First-principles data

| Formula | Symmetry | Case | Method | Calculated smallest direct gap [eV] |
|---|---|---|---|---|
| K2ClBr | R-3m | +2.25% biaxial strain in the (0001) plane, other dimensions held | PBE | 4.595 |
| Rb<sub>2</sub>Se<sub>3</sub> | Cmc2<sub>1</sub>, No. 36 | uniaxial strain ∥ [010]: -2.25% | RPBE | 0.870 |